isolated slab with 5 metal-atom layers built from bulk ferroelectric Pca21 HfO$_2$ in the (111) orientation, polar axis c, with 1 × (O²⁻ added on the positive face and O²⁻ taken off on the negative face) per 45 Å² cell / r²SCAN+rVV10 (remark: not checked against measurements; the k-mesh can miss a band edge) / ionization potential E$_{vac}$ − E$_{VBM}$ at the positively polarized surface: 6.38 eV / IP on the negative side of the polarization: 5.53 eV / electron affinity (positive polarization face): 2.72 eV / electron affinity (EA) on the face with negative polarisation charge: 1.87 eV / calculated E$_g$ (counting any surface states): 3.65 eV